C₄H₈O₂N₄ in P1̄ by HSE06+D3 => net spin moment 0.00 μB per atom
CuSbTe in Cmcm by rev-vdW-DF2 => net spin moment 0.00 μB per atom
CsSiTe₃ in Cc by r2SCAN+rVV10 => net spin moment 0.00 μB per atom
K₂AuAs in Cmcm by vdW-DF3-opt2 => net spin moment 0.00 μB per atom
TcCdB₄ in Pbam by r2SCAN => net spin moment 0.00 μB per atom
Re2Ga3Ge3 in Cmmm by r2SCAN => net spin moment 0.00 μB per atom
Tl3PbCl5 in P212121 by r2SCAN+rVV10 => net spin moment 0.00 μB per atom
BaWN₃ in P1 by PBEsol => net spin moment 0.00 μB per atom
Rb3InAs2 in R-3m by r2SCAN+rVV10 => net spin moment 0.00 μB per atom
yttrium chloride in P6₃/m by r2SCAN => net spin moment 0.00 μB per atom
Na₅CaO₂ in R3̄m by r2SCAN => net spin moment 0.00 μB per atom
PtCu in P4/mmm by r2SCAN => net spin moment 0.00 μB per atom
Zn₂Al in P6₃/mmc by r2SCAN => net spin moment 0.00 μB per atom
K₂SnSiH₆ in Pm by r2SCAN+rVV10 => net spin moment 0.00 μB per atom
CuZn₃RhO₅ in P3m1 by r2SCAN => net spin moment 0.00 μB per atom
YCdSi in P6̄m2 by r2SCAN => net spin moment 0.00 μB per atom
lithium tetrahydroberyllate in Pc by r2SCAN => net spin moment 0.00 μB per atom
LiTi₂N₃ in C2/m by r2SCAN => net spin moment 0.00 μB per atom
ordered Cd₀.₅Zn₀.₅Se in P3m1 by r2SCAN+rVV10 => net spin moment 0.00 μB per atom
1T-TiS2 in P-3m1 by r2SCAN+D4 => net spin moment 0.00 μB per atom
TiWB₄ in P6/mmm by r2SCAN => net spin moment 0.00 μB per atom
cesium hexabromotungstate(IV) in Fm3̄m by r2SCAN+rVV10 => net spin moment 0.00 μB per atom
KSrPS₄ in Pnma by r2SCAN+rVV10 => net spin moment 0.00 μB per atom
ZnGeTeO₆ in P312 by PBE => net spin moment 0.00 μB per atom